Relaxed structures from a DFT study of an O vacancy near the interface of amorphous Al2O3 on ZnO(11-20)

They can include metastable forms and reference structures, such as a clean host or a free molecule. Learned potentials proposed many of the starting structures, and made any amorphous part.

A reaction's end (Al50H2O138Zn64, charge +2), relaxed in r2SCAN:
254
Lattice="11.2082 0 0 0 10.4233 0 0 0 24.4161" pbc="T T T"
Zn 7.554 2.693 0.224
O 7.627 4.684 0.48
Zn 9.557 0.041 0.624
O 9.671 1.997 0.583
O 3.938 7.171 0.551
O 7.604 10.114 0.628
Zn 3.859 5.176 0.651
Zn 1.962 7.871 0.727
O 1.925 4.672 0.806
O 9.505 7.294 0.797
O 1.986 9.79 0.758
O 3.824 2.072 0.875
Zn 1.944 2.661 0.882
Zn 7.692 8.027 0.912
Zn 3.719 0.067 0.973
Zn 9.37 5.286 0.952
O 6.771 2.142 2.15
Zn 6.721 5.212 2.126
Zn 6.733 0.189 2.337
Zn 10.393 2.606 2.312
O 4.815 4.667 2.275
Zn 4.857 7.817 2.276
O 4.905 9.812 2.332
O 10.378 9.844 2.305
Zn 1.054 10.412 2.328
O 1.056 1.975 2.417
Zn 4.923 2.705 2.415
O 10.443 4.595 2.391
O 1.125 7.235 2.411
O 6.713 7.204 2.351
Zn 10.49 7.885 2.416
Zn 1.071 5.288 2.497
Zn 7.643 2.657 3.846
O 7.613 4.628 3.837
O 3.928 1.978 3.935
O 9.492 1.99 3.933
Zn 3.918 5.238 3.936
O 3.92 7.213 3.893
O 7.629 9.813 3.891
Zn 9.493 0.016 3.964
Zn 2.053 2.59 4.006
O 2.064 4.569 4.005
Zn 9.476 5.22 4.011
O 9.502 7.198 3.963
Zn 7.632 7.828 3.97
Zn 2.065 7.857 4.014
O 2.041 9.826 3.959
Zn 3.917 10.42 3.955
O 6.726 1.968 5.475
O 4.844 4.569 5.539
Zn 6.712 5.192 5.488
Zn 4.846 7.796 5.539
O 4.856 9.771 5.541
Zn 6.718 10.411 5.536
O 1.101 1.96 5.602
Zn 4.86 2.593 5.558
Zn 10.442 2.58 5.555
O 10.449 4.557 5.578
Zn 1.107 5.186 5.619
O 1.109 7.165 5.591
O 6.705 7.167 5.565
Zn 10.452 7.797 5.579
O 10.435 9.776 5.565
Zn 1.092 10.409 5.576
O 3.913 1.935 7.149
Zn 7.658 2.548 7.109
O 7.649 4.525 7.097
O 3.904 7.144 7.144
O 7.647 9.74 7.138
Zn 3.895 10.381 7.136
O 9.521 1.917 7.172
Zn 2.047 2.564 7.214
O 2.044 4.539 7.225
Zn 9.515 5.148 7.209
Zn 3.906 5.169 7.159
O 9.509 7.126 7.172
Zn 2.041 7.771 7.213
Zn 7.648 7.765 7.175
O 2.029 9.749 7.181
Zn 9.51 10.363 7.209
O 6.737 1.888 8.739
Zn 4.882 2.546 8.738
Zn 6.712 5.133 8.703
O 4.843 9.729 8.732
O 1.129 1.924 8.847
Zn 10.457 2.505 8.787
O 4.841 4.522 8.783
O 10.452 4.481 8.815
Zn 1.104 5.123 8.849
O 1.116 7.105 8.834
O 6.706 7.107 8.794
Zn 10.463 7.741 8.762
Zn 4.846 7.756 8.751
O 10.43 9.714 8.842
Zn 6.718 10.33 8.766
Zn 1.074 10.37 8.78
Zn 7.708 2.476 10.321
O 7.658 4.453 10.282
O 9.533 7.049 10.349
Zn 3.836 10.376 10.276
O 9.561 1.795 10.417
O 3.95 1.933 10.353
Zn 3.892 5.127 10.375
O 3.921 7.101 10.369
Zn 2.061 7.742 10.416
Zn 7.669 7.68 10.386
O 7.667 9.649 10.356
O 1.987 9.709 10.38
Zn 2.082 2.54 10.451
O 2.023 4.529 10.498
Zn 9.53 5.059 10.451
Zn 9.538 10.228 10.532
O 4.849 9.736 11.835
Zn 6.784 5.046 11.931
O 6.758 1.801 11.998
Zn 10.601 2.342 11.965
Zn 4.864 2.484 11.992
Zn 10.441 7.593 11.989
Zn 4.839 7.756 11.977
Zn 6.753 10.181 12.018
O 1.283 1.799 12.137
O 10.511 4.31 12.051
O 4.868 4.51 12.072
O 6.682 7.035 12.126
Zn 1.115 10.246 12.086
Zn 1.129 5.1 12.199
O 1.171 7.16 12.187
O 10.44 9.566 12.256
O 7.962 4.107 13.124
O 9.209 6.48 13.079
O 2.557 9.47 13.205
O 3.673 6.865 13.34
O 7.932 9.222 13.268
O 9.272 1.527 13.416
O 3.733 1.63 13.358
Al 7.717 2.414 13.375
O 2.47 4.218 13.438
Al 4.09 10.32 13.402
Al 3.986 5.144 13.512
Al 7.793 7.458 13.486
Al 2.195 7.808 13.537
Al 9.628 4.805 13.582
Al 2.177 2.415 13.715
Al 9.503 9.853 13.945
O 0.183 5.535 14.33
O 0.585 2.843 14.397
O 5.437 9.903 14.363
O 10.967 0.209 14.71
O 6.778 1.903 14.791
Al 10.364 1.955 14.815
O 5.024 4.785 14.922
O 9.703 8.2 14.902
O 1.224 8.119 15.049
O 9.518 3.732 15.059
O 7.367 6.841 15.124
Al 11.038 7.041 15.144
Al 6.752 0.098 15.253
Al 1.321 4.364 15.268
O 8.508 10.34 15.544
O 2.593 2.979 15.719
Al 0.922 9.812 15.74
O 2.337 0.327 15.794
O 2.696 5.534 15.789
Al 5.961 6.034 15.972
Al 6.3 2.893 16.137
Al 3.831 4.158 16.222
Al 8.712 7.399 16.223
O 4.917 7.533 16.275
O 10.105 1.894 16.625
O 6.9 4.555 16.578
Al 10.07 3.675 16.724
O 10.251 6.554 16.66
Al 3.162 1.471 16.828
O 4.692 2.633 16.804
O 0.448 4.393 16.885
O 6.238 10.257 16.901
Al 9.492 0.284 16.97
Al 3.421 6.696 17.017
O 10.978 9.7 17.268
O 7.303 2.233 17.498
O 4.593 5.315 17.479
Al 5.02 9.021 17.514
O 7.836 7.719 17.64
O 3.962 0.032 17.849
O 1.731 6.92 17.767
Al 0.209 5.989 17.993
Al 7.51 3.899 18.086
O 9.194 4.34 18.128
Al 6.847 0.736 18.346
O 2.235 1.664 18.451
O 3.954 7.855 18.456
O 8.517 10.369 18.474
O 2.825 4.232 18.926
Al 7.822 8.702 19.022
Al 11.147 9.133 18.966
Al 1.399 3.119 19.118
Al 4.57 4.521 19.099
Al 2.896 0.19 19.217
O 10.609 7.438 19.164
Al 2.409 7.714 19.197
O 6.182 9.433 19.179
O 6.277 3.969 19.316
O 1.673 9.313 19.329
O 10.94 2.442 19.355
O 0.385 4.834 19.389
H 5.667 6.833 19.442
H 6.278 6.419 19.554
Al 10.015 4.015 19.721
O 6.345 1.427 20.083
O 8.668 2.71 20.148
O 10.422 10.116 20.292
Al 9.927 1.433 20.351
O 2.164 6.693 20.524
O 8.182 7.901 20.558
Al 5.679 10.31 20.648
Al 7.039 3.027 20.732
Al 2.386 4.856 20.729
Al 9.759 6.995 20.727
O 3.9 10.289 20.72
O 4.227 4.812 20.821
O 1.786 3.091 20.905
O 9.459 5.223 20.926
O 6.876 4.49 21.781
O 11.035 7.757 21.796
O 6.674 9.653 21.928
O 1.445 0.179 22.072
O 10.438 1.434 22.073
Al 10.958 10.063 22.059
Al 1.682 1.998 22.247
Al 5.293 5.131 22.162
O 5.486 6.889 22.207
Al 1.569 7.098 22.192
Al 7.147 7.814 22.195
O 1.862 5.301 22.405
Al 3.144 10.108 22.423
Al 8.578 4.866 22.569
O 2.896 8.259 22.638
O 3.347 1.581 22.729
O 8.552 3.084 22.83
O 8.641 6.797 22.755
Al 10.176 2.69 23.428
O 4.651 4.179 23.526
Al 4.601 7.926 23.475
O 10.155 9.406 23.486
O 6.126 1.569 23.62
O 0.862 2.85 23.588
O 10.305 4.652 23.632
Al 10.22 7.604 23.563
O 4.545 9.791 23.607
Al 4.571 2.402 23.699
Al 6.382 10.173 23.678
Al 0.876 4.92 23.788
O 0.693 6.871 23.921
O 6.451 8.246 23.882

A reaction's end (Al50H2O138Zn64, charge +2), relaxed in HSE06:
254
Lattice="11.2082 0 0 0 10.4233 0 0 0 24.4161" pbc="T T T"
Zn 7.556 2.703 0.287
O 3.962 7.186 0.518
O 9.613 1.785 0.597
Zn 3.847 5.185 0.634
O 7.558 10.075 0.64
Zn 9.539 10.24 0.618
O 7.567 4.613 0.68
O 2.014 9.85 0.749
Zn 1.879 2.658 0.812
O 1.878 4.657 0.763
O 9.464 7.28 0.83
Zn 2.015 7.943 0.778
O 3.793 2.112 0.864
Zn 9.317 5.258 0.914
Zn 7.641 7.968 0.87
Zn 3.752 0.108 0.972
O 6.719 2.104 2.208
Zn 6.657 5.206 2.246
Zn 10.351 2.548 2.27
O 10.414 4.545 2.348
O 4.744 4.673 2.296
Zn 4.838 7.819 2.282
O 10.395 9.788 2.33
Zn 1.046 10.415 2.319
Zn 6.718 0.157 2.35
O 1.033 1.979 2.379
Zn 4.886 2.711 2.419
O 1.131 7.208 2.411
O 6.687 7.207 2.364
Zn 10.483 7.832 2.421
O 4.877 9.809 2.351
Zn 1.038 5.255 2.48
O 9.471 1.97 3.92
Zn 7.617 2.636 3.87
O 7.591 4.607 3.917
O 3.909 7.216 3.912
O 2.03 9.817 3.95
O 7.621 9.796 3.914
O 3.9 1.979 3.951
Zn 2.025 2.584 3.972
O 2.026 4.564 4.001
Zn 3.876 5.24 3.964
Zn 9.462 5.182 3.982
O 9.493 7.161 3.978
Zn 2.049 7.848 4.017
Zn 7.627 7.81 3.979
Zn 3.903 10.418 3.972
Zn 9.484 10.417 3.95
O 6.703 1.961 5.51
Zn 10.426 2.572 5.529
Zn 6.688 5.194 5.545
O 1.084 1.953 5.579
Zn 4.841 2.595 5.565
O 10.431 4.549 5.574
O 4.816 4.574 5.566
Zn 1.085 5.183 5.618
O 1.102 7.161 5.605
O 6.7 7.171 5.593
Zn 4.84 7.797 5.556
Zn 10.439 7.783 5.58
O 4.847 9.772 5.559
O 10.431 9.762 5.556
Zn 1.085 10.4 5.563
Zn 6.711 10.404 5.551
Zn 7.642 2.554 7.127
O 3.905 1.944 7.174
O 9.506 1.921 7.155
Zn 2.039 2.569 7.171
O 2.03 4.544 7.226
O 7.631 4.532 7.152
Zn 3.894 5.176 7.195
Zn 9.5 5.151 7.197
O 9.507 7.129 7.191
O 3.911 7.153 7.181
Zn 2.045 7.775 7.213
Zn 7.645 7.771 7.2
O 7.645 9.747 7.165
O 2.038 9.752 7.165
Zn 3.902 10.387 7.157
Zn 9.507 10.367 7.18
Zn 6.69 5.155 8.748
O 1.115 1.928 8.806
O 6.729 1.904 8.767
Zn 10.448 2.524 8.75
Zn 4.876 2.564 8.757
O 4.823 4.54 8.826
O 10.446 4.497 8.813
Zn 1.102 5.138 8.849
O 1.127 7.118 8.849
O 6.718 7.13 8.842
Zn 10.471 7.743 8.771
Zn 4.854 7.77 8.787
O 4.855 9.744 8.756
O 10.448 9.72 8.805
Zn 6.725 10.344 8.789
Zn 1.095 10.371 8.762
Zn 7.669 2.536 10.345
Zn 2.111 2.575 10.346
O 7.628 4.511 10.345
O 2.045 9.705 10.34
Zn 3.892 10.394 10.321
O 9.518 1.824 10.376
O 3.968 1.958 10.396
Zn 9.509 5.081 10.431
O 3.965 7.12 10.427
O 9.549 7.071 10.379
Zn 2.106 7.738 10.415
Zn 7.677 7.684 10.44
O 7.667 9.655 10.397
Zn 9.526 10.261 10.44
O 2.029 4.55 10.5
Zn 3.917 5.145 10.46
Zn 10.568 2.371 11.885
O 4.87 9.731 11.892
O 1.229 1.778 11.992
O 6.765 1.815 12.022
O 10.51 4.319 12.024
Zn 6.788 5.103 12.035
Zn 10.467 7.574 12.018
Zn 1.186 10.203 12.022
Zn 6.756 10.21 12.043
Zn 4.876 2.535 12.056
O 4.875 4.549 12.148
Zn 4.869 7.734 12.067
O 10.479 9.596 12.127
Zn 1.137 5.128 12.206
O 1.209 7.187 12.206
O 6.744 7.119 12.264
O 7.983 4.062 13.124
O 9.175 6.469 13.109
O 2.577 9.454 13.22
O 3.671 1.6 13.334
O 9.325 1.466 13.424
Al 2.113 2.398 13.441
Al 7.762 2.37 13.39
O 2.452 4.162 13.408
O 3.726 6.804 13.401
O 7.946 9.398 13.419
Al 9.632 4.802 13.548
Al 4.104 10.312 13.452
Al 7.884 7.58 13.601
Al 2.264 7.779 13.566
Al 3.973 5.048 13.691
Al 9.673 9.938 13.745
O 0.229 5.529 14.254
O 0.686 2.792 14.379
O 5.422 9.893 14.438
O 9.933 8.305 14.59
O 11.034 0.241 14.69
O 6.904 1.779 14.808
Al 10.44 1.97 14.802
O 4.921 4.073 14.842
O 9.582 3.685 14.97
Al 11.101 7.036 15.063
O 1.315 8.101 15.075
Al 1.365 4.33 15.251
Al 6.828 10.412 15.27
O 7.576 7.26 15.352
O 2.88 5.526 15.606
Al 0.957 9.799 15.733
O 2.355 0.294 15.932
Al 6.115 2.985 15.866
O 8.582 10.008 15.868
O 2.413 3.059 16.136
Al 8.992 8.129 16.151
Al 3.822 4.067 16.291
O 6.875 4.628 16.271
O 5.042 7.569 16.346
Al 6.374 6.362 16.398
O 10.12 1.942 16.593
O 10.303 6.887 16.608
Al 10.022 3.732 16.661
O 0.318 4.6 16.712
Al 3.1 1.505 16.95
O 4.675 2.537 16.882
O 6.273 10.264 16.941
Al 3.524 6.676 16.962
Al 9.527 0.413 17.128
O 10.948 9.717 17.284
O 7.215 2.392 17.36
O 4.548 5.263 17.494
Al 5.04 9.076 17.619
O 1.829 6.836 17.711
O 8.323 8.172 17.837
Al 7.389 4.088 17.857
Al 0.214 6.026 17.915
O 4.005 0.07 17.971
H 6.992 6.319 17.951
H 7.919 7.265 17.975
O 9.112 4.336 18.053
Al 6.713 0.974 18.262
O 4.011 7.833 18.465
O 2.179 1.614 18.585
O 8.515 0.337 18.68
Al 0.012 9.056 18.93
O 2.804 4.182 19.034
Al 4.531 4.503 19.105
O 10.733 7.362 19.136
Al 1.342 3.094 19.197
O 6.276 4.095 19.215
O 0.312 4.732 19.221
Al 2.462 7.626 19.163
O 6.214 9.488 19.229
Al 2.88 0.159 19.285
Al 7.939 9.098 19.272
O 1.72 9.226 19.318
O 10.872 2.358 19.39
Al 9.947 3.965 19.652
O 6.221 1.542 20.008
O 8.638 2.732 20.229
O 10.386 9.969 20.208
Al 9.769 1.308 20.262
O 2.19 6.628 20.506
Al 6.981 3.128 20.56
O 8.248 7.982 20.573
Al 5.642 10.403 20.644
Al 9.813 7.013 20.657
Al 2.456 4.815 20.798
O 4.291 4.762 20.849
O 9.471 5.267 20.819
O 3.882 10.337 20.772
O 1.704 3.122 20.976
O 6.935 4.414 21.789
O 11.073 7.731 21.756
O 6.678 9.729 21.893
O 10.153 1.145 22.033
Al 10.903 9.87 22.016
O 1.375 0.172 22.063
Al 5.372 5.116 22.173
O 5.513 6.88 22.163
Al 1.636 7.13 22.165
Al 7.141 7.841 22.164
Al 1.645 1.98 22.264
O 1.919 5.328 22.442
Al 3.112 10.127 22.448
Al 8.707 4.956 22.465
O 2.96 8.29 22.555
O 8.53 6.801 22.718
O 3.296 1.6 22.767
O 8.831 3.312 23.032
Al 10.133 2.288 23.409
Al 4.611 7.945 23.431
O 4.678 4.189 23.528
O 10.139 9.226 23.477
O 6.137 1.595 23.638
O 0.674 2.744 23.551
O 10.333 5.346 23.556
Al 10.227 7.379 23.573
O 4.541 9.825 23.606
Al 4.571 2.418 23.704
Al 6.377 10.193 23.669
Al 0.871 5.153 23.805
O 6.431 8.276 23.824
O 0.87 7.036 23.912

A reaction's end (Al50H2O138Zn64, charge +2), relaxed in HSE06:
254
Lattice="11.2082 0 0 0 10.4233 0 0 0 24.4161" pbc="T T T"
Zn 7.58 2.695 0.289
O 3.967 7.183 0.515
O 9.66 1.801 0.617
O 7.596 4.616 0.649
Zn 3.865 5.185 0.626
O 7.583 10.078 0.63
Zn 9.565 10.25 0.623
Zn 1.915 2.67 0.832
O 1.899 4.662 0.757
O 9.483 7.277 0.831
Zn 2.017 7.932 0.776
O 2.017 9.838 0.777
O 3.818 2.1 0.852
Zn 9.341 5.263 0.937
Zn 7.662 7.967 0.868
Zn 3.756 0.095 0.959
O 6.741 2.103 2.197
Zn 6.677 5.2 2.224
Zn 6.733 0.152 2.342
Zn 10.377 2.549 2.304
O 4.763 4.664 2.283
Zn 4.851 7.817 2.275
O 4.89 9.809 2.342
O 10.401 9.793 2.346
Zn 1.056 10.413 2.34
O 1.059 1.981 2.385
Zn 4.902 2.702 2.416
O 10.432 4.544 2.363
O 1.136 7.207 2.413
O 6.699 7.2 2.355
Zn 10.491 7.837 2.429
Zn 1.055 5.257 2.477
O 3.911 1.973 3.942
O 9.483 1.967 3.941
Zn 7.629 2.631 3.871
O 7.603 4.603 3.9
Zn 3.888 5.235 3.95
O 3.913 7.211 3.897
O 7.624 9.793 3.911
Zn 2.036 2.58 3.995
O 2.037 4.561 4.001
Zn 9.473 5.181 3.996
O 9.498 7.161 3.98
Zn 2.054 7.845 4.02
Zn 7.631 7.806 3.973
O 2.033 9.816 3.973
Zn 3.908 10.413 3.965
Zn 9.488 10.413 3.972
O 6.709 1.955 5.505
Zn 6.693 5.186 5.53
Zn 4.838 7.791 5.545
Zn 6.709 10.398 5.549
O 1.092 1.951 5.599
Zn 4.845 2.586 5.563
Zn 10.431 2.565 5.56
O 10.436 4.543 5.584
O 4.822 4.566 5.551
Zn 1.091 5.177 5.62
O 1.1 7.157 5.602
O 6.697 7.163 5.577
Zn 10.439 7.781 5.588
O 4.843 9.767 5.557
O 10.426 9.761 5.585
Zn 1.081 10.397 5.586
Zn 7.646 2.543 7.129
O 7.634 4.521 7.135
O 3.901 1.935 7.163
O 9.51 1.913 7.184
Zn 2.034 2.56 7.212
O 2.028 4.537 7.23
Zn 9.502 5.143 7.209
Zn 3.89 5.167 7.172
O 3.897 7.144 7.158
O 9.5 7.123 7.19
Zn 2.032 7.769 7.219
Zn 7.638 7.762 7.186
O 2.019 9.749 7.197
O 7.635 9.738 7.163
Zn 3.887 10.38 7.152
Zn 9.498 10.358 7.219
Zn 6.694 5.138 8.731
O 6.724 1.892 8.764
Zn 4.867 2.549 8.751
Zn 10.448 2.509 8.793
O 4.824 4.527 8.8
O 10.438 4.486 8.825
O 1.108 7.11 8.847
O 6.696 7.115 8.814
Zn 10.453 7.741 8.777
Zn 4.835 7.761 8.764
O 4.829 9.734 8.757
Zn 6.704 10.334 8.784
Zn 1.065 10.37 8.794
O 1.119 1.927 8.852
Zn 1.091 5.127 8.852
O 10.419 9.716 8.859
Zn 7.696 2.492 10.338
O 7.637 4.47 10.315
Zn 3.829 10.382 10.304
O 9.55 1.81 10.428
O 3.941 1.94 10.373
Zn 3.879 5.138 10.393
O 3.916 7.113 10.391
O 9.522 7.059 10.37
Zn 7.659 7.689 10.401
Zn 2.057 7.752 10.423
O 1.976 9.717 10.4
O 7.65 9.658 10.386
Zn 2.073 2.544 10.454
O 2.01 4.535 10.505
Zn 9.51 5.069 10.453
Zn 9.52 10.245 10.536
O 4.835 9.743 11.87
O 6.752 1.82 12.018
Zn 10.584 2.361 11.978
Zn 4.852 2.495 12.013
Zn 6.768 5.064 11.967
Zn 10.428 7.604 12.006
Zn 4.831 7.762 12.002
Zn 6.736 10.201 12.036
O 1.265 1.806 12.14
O 10.492 4.327 12.058
O 4.85 4.525 12.095
Zn 1.099 10.252 12.103
Zn 1.113 5.109 12.199
O 6.684 7.058 12.16
O 1.159 7.172 12.194
O 10.409 9.575 12.272
O 7.955 4.12 13.145
O 9.205 6.498 13.114
O 2.538 9.475 13.226
O 7.892 9.26 13.338
O 9.269 1.54 13.422
O 3.71 1.634 13.364
Al 7.719 2.428 13.386
O 2.45 4.222 13.444
O 3.653 6.872 13.351
Al 4.067 10.328 13.429
Al 3.959 5.154 13.53
Al 7.794 7.483 13.516
Al 2.178 7.812 13.543
Al 9.621 4.814 13.591
Al 2.158 2.418 13.708
Al 9.498 9.873 13.96
O 0.18 5.544 14.32
O 0.577 2.85 14.397
O 5.402 9.924 14.401
O 10.972 0.223 14.7
O 6.773 1.9 14.784
Al 10.361 1.961 14.82
O 5.023 4.78 14.914
O 9.698 8.219 14.913
O 9.517 3.729 15.059
O 7.37 6.855 15.144
Al 11.023 7.041 15.136
O 1.208 8.12 15.051
Al 6.77 0.087 15.23
Al 1.326 4.372 15.242
O 8.528 10.381 15.559
O 2.588 2.984 15.713
Al 0.916 9.817 15.728
O 2.327 0.329 15.802
O 2.711 5.538 15.757
Al 5.956 6.033 15.947
Al 6.281 2.894 16.115
Al 3.826 4.16 16.212
Al 8.723 7.412 16.23
O 4.923 7.527 16.25
O 6.897 4.56 16.538
O 10.136 1.908 16.635
O 10.244 6.537 16.647
Al 10.093 3.686 16.709
Al 3.149 1.483 16.819
O 4.683 2.643 16.797
O 0.46 4.413 16.849
O 6.263 10.242 16.883
Al 9.504 0.31 16.983
Al 3.433 6.698 16.989
O 10.978 9.702 17.25
O 7.284 2.245 17.477
O 4.586 5.315 17.466
Al 5.024 9.032 17.48
O 7.882 7.782 17.643
O 1.756 6.896 17.75
O 3.98 0.052 17.828
Al 7.517 3.913 18.028
Al 0.231 5.964 17.977
O 9.204 4.285 18.127
Al 6.828 0.749 18.319
O 2.233 1.667 18.449
O 3.97 7.865 18.418
O 8.524 0.017 18.5
Al 11.192 9.097 18.918
O 2.845 4.219 18.954
Al 7.837 8.761 19.018
Al 4.581 4.53 19.084
O 10.67 7.403 19.117
Al 2.907 0.191 19.191
Al 1.404 3.109 19.159
Al 2.438 7.694 19.172
O 6.188 9.461 19.165
O 6.305 4.015 19.27
O 0.382 4.769 19.342
O 1.709 9.293 19.292
H 5.687 6.869 19.416
O 10.952 2.384 19.46
H 6.303 6.458 19.509
Al 10.02 3.96 19.728
O 6.307 1.454 20.033
O 8.672 2.674 20.218
O 10.453 10.025 20.242
Al 9.885 1.322 20.349
O 2.22 6.668 20.498
O 8.224 7.946 20.523
Al 7.01 3.037 20.635
Al 5.668 10.336 20.625
Al 2.458 4.841 20.75
Al 9.791 7.021 20.662
O 3.895 10.338 20.7
O 4.295 4.781 20.82
O 9.476 5.257 20.846
O 1.823 3.096 20.927
O 11.083 7.734 21.748
O 6.942 4.379 21.809
O 6.664 9.676 21.897
Al 10.953 9.866 22.038
O 1.415 0.185 22.079
O 10.226 1.157 22.098
Al 5.374 5.101 22.16
O 5.525 6.862 22.179
Al 1.646 7.129 22.161
Al 7.148 7.835 22.154
Al 1.699 1.996 22.251
O 1.903 5.319 22.397
Al 3.148 10.128 22.404
Al 8.717 4.955 22.497
O 2.979 8.291 22.541
O 3.346 1.593 22.743
O 8.556 6.816 22.704
O 8.857 3.291 23.011
Al 10.183 2.317 23.441
Al 4.625 7.939 23.433
O 0.725 2.809 23.527
O 4.681 4.18 23.516
O 10.183 9.224 23.496
O 6.169 1.589 23.619
O 10.339 5.334 23.567
Al 10.252 7.377 23.576
O 4.554 9.822 23.595
Al 4.601 2.409 23.696
Al 6.391 10.178 23.665
Al 0.884 5.11 23.78
O 6.441 8.263 23.835
O 0.89 7.015 23.9
